Task: estimate the RPBE on r2SCAN geometries result for Y impurity in AuAl₂ (space group Fm3̄m) (rich limits from the elemental reference phases or the onset of spontaneous vacancy formation, neglecting secondary compound phases) (remark: the same calculation in r2SCAN missed its lab check; may not be converged with the cell's size; this route is in doubt).
Answer: Au-rich equilibrium activation enthalpy of diffusion via V_Al, with its most stable site as the zero of energy 1.23 eV and equilibrium activation energy for diffusion by the Al vacancy mechanism, relative to its most stable site (Al-rich limit) 1.86 eV